DFT results

monoclinic Na$_2$MnSnO$_4$ in P2/m, ferromagnetic configuration by DFT (PBEsol) → enthalpy of formation -1.65 eV per atom